First-principles data

We ran r2SCAN meta-GGA on Mo2CH in P-3m1, #164 and found that its computed energy gap is 0.00 eV.